crystal & space group & system & functional & remark & result \\
\hline
NaFeO2 & C2/m & Cd substituting for Fe, 1 in 8 & LDA & - & net μ_spin per cell 6 μB; largest single-site spin moment (m_max) 3.976 μB \\
ordered In0.5Ga0.5S & P-6m2, no. 187 & H_i⁰ defect, 32 atoms/cell & PBE+D3(BJ) & doubtful & net μ_spin per cell 0.333 μB; largest single-site spin moment (m_max) 0.047 μB \\
ordered Mg0.25Cd0.5Zn0.25O & P3m1, no. 156 & Cu_Cd defect (site 1 of 2), on 1 of 8 sublattice sites & HSE06 & doubtful: differences from other cells or methods may come from unequal k-meshes, smearings or other settings & net μ_spin per cell 0.001 μB; largest single-site spin moment (m_max) 0.001 μB \\
GaInS3 & R32, no. 155 & Ge_Ga defect, Ge doping level: 12.5% & PBE & doubtful & net μ_spin per cell 0.926 μB; largest single-site spin moment (m_max) 0.131 μB \\
BN & P-6m2 & O substituting for N (site 1 of 2), 1 in 18 & LDA & doubtful & net μ_spin per cell 0.394 μB; largest single-site spin moment (m_max) 0.015 μB \\
Br3CsV & P6_3/mmc, no. 194 & Va_Cs⁰ defect, 30 atoms/cell & PBEsol & not the ground state & net μ_spin per cell 17 μB; largest single-site spin moment (m_max) 2.346 μB \\
Cs2Mg2Br3I3 & P-6m2 & Ag substituting for Mg, 1 in 6 & PBEsol & - & net μ_spin per cell 0.998 μB; largest single-site spin moment (m_max) 0.175 μB \\
Ge3Si & P-4m2 & neutral Ge vacancy (next to 2 Ge and 2 Si), 32-atom cell & revPBE & doubtful & net μ_spin per cell 0.370 μB; largest single-site spin moment (m_max) 0.056 μB \\
CaAuAs & P63/mmc & La substituting for Ca, 12.5% La & PBEsol & doubtful & net μ_spin per cell 0.172 μB; largest single-site spin moment (m_max) 0.021 μB \\
Ga2AlN3 & P3m1 & neutral N interstitial, 36-atom cell & PBE & - & net μ_spin per cell 1 μB; largest single-site spin moment (m_max) 0.407 μB \\
ordered Ge0.5Si0.5O2 & Cmmm, no. 65 & N_O defect (next to 1 Ge and 2 Si), doped with 25% nitrogen and biaxially strained by +2% in the (001) plane (tetragonal {001}) & r²SCAN & - & net μ_spin per cell 1 μB; largest single-site spin moment (m_max) 0.624 μB \\
ZnCr2S4 (zinc thiochromite) & I4_1/amd, no. 141 & In_Zn defect, on 1 of 4 sublattice sites & vdW-DF-C09 & doubtful: the moment doesn't fit the electron count, so bands are partly filled on this k-mesh & net μ_spin per cell 23.11 μB; largest single-site spin moment (m_max) 2.962 μB \\
ordered InSe0.5S0.5 & P-6m2, no. 187 & Hg_In defect (next to 1 In and 3 Se), Hg doping level: 6.25% & PBE+D3(BJ) & doubtful & net μ_spin per cell 0.160 μB; largest single-site spin moment (m_max) 0.008 μB \\
antifluorite dilithium sulfide & Fm-3m, no. 225 & H_i⁰ defect, 48 atoms/cell & optB88-vdW & - & net μ_spin per cell 1 μB \\
GeMnP2Se6 & - & v_Se⁰ defect in a sheet, 30 atoms/cell & PBEsol & - & net μ_spin per cell 15 μB; largest single-site spin moment (m_max) 4.054 μB \\
ordered In0.25Ga0.75Te0.25Se0.75 & P3m1, no. 156 & Sb_Se defect (site 3 of 3), on 1 of 12 sublattice sites & LDA & doubtful & net μ_spin per cell 0.000 μB; largest single-site spin moment (m_max) 0.000 μB \\
ordered Li3OCl0.5Br0.5 & P4/mmm, no. 123 & Ni_Li defect (site 2 of 3), on 1 of 18 sublattice sites & r²SCAN & - & net μ_spin per cell 1 μB \\
C6Si5Sn & P3m1, no. 156 & v_Si⁰ defect (site 2 of 5), 36 atoms/cell & PBE & doubtful: the moment doesn't fit the electron count, so bands are partly filled on this k-mesh & net μ_spin per cell 0.717 μB; largest single-site spin moment (m_max) 0.198 μB \\
tetragonal potassium acid fluoride & - & v_K⁰ defect, 32 atoms/cell & MS2 & - & net μ_spin per cell 1 μB; largest single-site spin moment (m_max) 0.066 μB \\
ordered SrHf0.5Ti0.5O3 & I4/m, no. 87 & Ga_Ti defect, on 1 of 4 sublattice sites & BLYP & doubtful: the moment doesn't fit the electron count, so bands are partly filled on this k-mesh & net μ_spin per cell 0.529 μB; largest single-site spin moment (m_max) 0.044 μB \\
ferroelectric lithium metaniobate & - & Ti_Nb defect, on 1 of 8 sublattice sites & PBEsol & - & net μ_spin per cell 1 μB; largest single-site spin moment (m_max) 0.143 μB \\
BiSbSeTe2 & - & Si_Sb defect in a sheet, on 1 of 4 sublattice sites & LAK & doubtful & net μ_spin per cell 1 μB \\
InScS3 & P63/mmc & neutral Sc vacancy, 30-atom cell & PBE & - & net μ_spin per cell 1.002 μB; largest single-site spin moment (m_max) 0.140 μB \\
OsSi (osmium monosilicide) & R3, no. 146 & Si_Os⁰ defect (13-fold site), 32-atom supercell at +1% (111) epitaxial strain & PBEsol0 & doubtful & net μ_spin per cell 0.246 μB; largest single-site spin moment (m_max) 0.023 μB \\
MoO3 & - & Ta substituting for Mo in a sheet, 25% Ta & PBE & - & net μ_spin per cell 1 μB; largest single-site spin moment (m_max) 0.555 μB \\
N5Sc4Y & R-3m, no. 166 & v_Sc⁰ defect (site 2 of 2), 30 atoms/cell & PBEsol & doubtful: the moment doesn't fit the electron count, so bands are partly filled on this k-mesh & net μ_spin per cell 1.603 μB; largest single-site spin moment (m_max) 0.152 μB \\
antifluorite dilithium selenide & - & Cl_Se defect, on 1 of 16 sublattice sites & r²SCAN & doubtful & net μ_spin per cell 0.075 μB; largest single-site spin moment (m_max) 0.001 μB \\
InGa5PAs5 & Cm & neutral P-on-Ga antisite (site 2 of 5), 36-atom cell & HSE06 & doubtful & net μ_spin per cell 0.000 μB \\
FeH4MnO4 & P2/m, no. 10 & Cu_Mn defect, on 1 of 4 sublattice sites & r2SCAN+rVV10 & not the ground state & net μ_spin per cell 32 μB; largest single-site spin moment (m_max) 4.269 μB \\
ZnSiO3 (zinc metasilicate) & Ibam, no. 72 & In_Si defect, In doping level: 25% & WC & - & net μ_spin per cell 1 μB; largest single-site spin moment (m_max) 0.151 μB \\
zinc-blende tin monocarbide & - & N_C defect, on 1 of 16 sublattice sites & PBEsol & doubtful & net μ_spin per cell 0.124 μB; largest single-site spin moment (m_max) 0.010 μB \\
C2PdRb2 & P-3m1, no. 164 & P_C defect, doped at 1 in 12, biaxially strained by -0.75% in the (0001) plane & r²SCAN & doubtful & net μ_spin per cell 1 μB \\